{"compound": "Sc5YN6 (scandium yttrium nitride)", "space_group": "C2/m", "method": "GGA-PBEsol", "Y-site bond length averaged over the 6 nearest neighbours [angstrom]": 2.333}